{"compound": "tetragonal Cu3In2PdZr2", "space_group": "P-4m2, tetragonal", "method": "HSE06", "mean density of states in a window of roughly ±0.4 eV centred on E_F [states/eV per atom]": 0.216}
{"compound": "(11-20) rhombohedral ordered SrMg0.5Zn0.5 surface", "space_group": "R3m, rhombohedral", "system": "9.5-Å-thick slab", "method": "v2-sregTM", "mean density of states in a window of roughly ±0.2 eV centred on E_F [states/eV per atom]": 1.093}
{"compound": "tetragonal BaO6Sc2Sr2", "space_group": "I4/mmm, tetragonal", "system": "neutral Sc on the Sr site, supercell of 33 atoms", "method": "PBEsol", "remark": "doubtful: the moment doesn't fit the electron count, so bands are partly filled on this k-mesh", "net spin magnetic moment per cell [μ_B]": 0.625, "highest spin magnetic moment among all atomic sites [μ_B]": 0.021}
{"compound": "rhombohedral Al2As5B2Ga", "space_group": "R3m, rhombohedral", "method": "r2SCAN", "computed largest eigenvalue gap in the neighborhood of the Fermi level [eV]": 0.498, "computed ε(lowest unoccupied) − ε(highest occupied) [eV]": 0.498}
{"compound": "tetragonal Ba2O9Ti5", "space_group": "P4/mmm, tetragonal", "method": "PBEsol", "mean density of states in a window of roughly ±0.4 eV centred on E_F [states/eV per atom]": 0.341}
{"compound": "monoclinic Ir3Mo2Pt3", "space_group": "Pm, monoclinic", "method": "revTPSS", "mean density of states in a window of roughly ±0.4 eV centred on E_F [states/eV per atom]": 0.994}
{"compound": "orthorhombic LaRh2Zn5", "space_group": "Immm, orthorhombic", "system": "In atom occupying a Zn lattice site (9-fold site), 1 of 20 replaced", "method": "r2SCAN", "cell parameter a [Å]": 4.010, "unit cell dimension b [Å]": 7.551, "cell length c [Å]": 9.323, "⟨d_NN⟩ (dopant site, 9-fold coordination) [Å]": 2.826, "relative change in mean atomic volume [%]": 1.416}
{"compound": "(10-10) hexagonal Al5V surface", "space_group": "P6322, hexagonal", "system": "12.6-Å-thick slab", "method": "r2SCAN", "remark": "doubtful", "surface formation energy [J m-2]": 1.64}
{"compound": "TiNiGe", "space_group": "P-62m", "system": "Zn substituting for Ni, 11.1% Zn", "method": "LDA", "remark": "doubtful: the average over energy may be far from the value at the Fermi level itself, and can even change the other way", "mean density of states in a window of roughly ±0.4 eV centred on E_F [states/eV per atom]": 0.711}
{"compound": "Li5CaZn5Sn", "space_group": "Cm", "method": "SG4", "atomic volume [Å^3/atom]": 17.0}
{"compound": "ZrNiGe", "space_group": "P4/nmm", "method": "PBEsol", "C33 [GPa]": 293.5, "C44 [GPa]": 80.21, "Poisson's ratio ν_H in the Hill approximation": 0.275, "aggregate compressional wave velocity V_P [km/s]": 5.840, "aggregate shear-wave velocity V_S [km/s]": 3.252, "elastic Debye temperature θ_D [K]": 432.9}
{"compound": "(001) orthorhombic CuPd2Pt surface", "space_group": "Cmcm, orthorhombic", "system": "3.8-Å-thick slab", "method": "PBEsol", "electron work function [eV]": 5.34}
{"compound": "orthorhombic ordered Zr0.75Ti0.25N", "space_group": "Cmmm, orthorhombic", "method": "LDA", "mean density of states in a window of roughly ±0.4 eV centred on E_F [states/eV per atom]": 0.371}
{"compound": "monoclinic AgCs6CuK4Sb4", "space_group": "P2/m, monoclinic", "method": "PBE0", "computed energy gap [eV]": 2.18}
{"compound": "tetragonal Ba2Nb5O9", "space_group": "P4/mmm, tetragonal", "method": "PBEsol+DMFT", "largest screened d-shell local moment in the paramagnetic phase [μ_B]": 0.154, "largest instantaneous d-shell magnetic moment [μ_B]": 1.551}
{"compound": "triclinic B6Nb7S", "space_group": "P-1, triclinic", "system": "short dopant–dopant distance", "method": "CHGNet 0.3.0 (machine-learned potential)", "defect pairing energy (negative when pairing is favourable) [eV]": -0.301}
{"compound": "tetragonal GeP", "system": "neutral P vacancy, 32-atom cell, Ge-rich growth conditions", "method": "r2SCAN", "remark": "doubtful", "E_f [eV]": 1.42}
{"compound": "trigonal Cr4Mo3V2", "space_group": "P-3m1, trigonal", "method": "PBEsol", "remark": "without LO-TO splitting", "maximum zone-center phonon frequency (no LO-TO splitting) [cm^-1]": 292}
{"compound": "tetragonal CuPd4", "space_group": "I4/mmm, tetragonal", "system": "Zn atom occupying a Cu lattice site, 1 of 5 replaced", "method": "r2SCAN", "mean density of states in a window of roughly ±0.4 eV centred on E_F [states/eV per atom]": 1.349}
{"compound": "Ti2TaBi", "space_group": "P4/mmm", "system": "(110) surface, 12.3 Å film", "method": "HSE06", "computed energy gap [eV]": 0.00}
{"compound": "MgScZnIn", "space_group": "F-43m", "method": "PET-OMat-S (machine-learned potential)", "G_H [GPa]": 20.85, "isotropic Young's modulus in the Voigt–Reuss–Hill (VRH) scheme [GPa]": 55.65, "C11 [GPa]": 67.11, "C12 [GPa]": 50.47, "C44 [GPa]": 37.88, "Poisson's ratio ν_H in the Hill approximation": 0.334}
{"compound": "Mg2Cd5HgS8", "space_group": "Fmm2", "method": "HSE06", "energy relative to the composition-weighted average of MgCd3S4 and MgHg3S4 in their P-4m2 forms [meV atom⁻¹]": 0.314}
{"compound": "AsFe", "system": "(001)-oriented slab, roughly 9 angstroms thick", "method": "r2SCAN", "remark": "not the ground state", "mean density of states in a window of roughly ±0.2 eV centred on E_F [states/eV per atom]": 0.579, "DOS spin polarization near E_F [%]": -23.69, "highest spin magnetic moment among all atomic sites [μ_B]": 2.487}
{"compound": "Ca6VO8", "space_group": "I4/mmm", "method": "AM05", "remark": "doubtful: the average over energy may be far from the value at the Fermi level itself, and can even change the other way", "mean density of states in a window of roughly ±0.4 eV centred on E_F [states/eV per atom]": 0.271}